At the HSE06 level, Cs4YAc3O8 (R-3m) shows a computed band gap with SOC of 3.25 eV.
According to HSE06, Rb$_2$ZnSb$_2$ (C2/m) has a computed band gap with SOC of 0.00 eV.
According to r2SCAN, HfTi$_2$Pd$_4$As$_4$ (Pm) has a computed band gap with SOC of 0.00 eV.
At the r2SCAN level, Zr$_6$IrAu (I4/mmm) shows a computed band gap with SOC of 0.00 eV.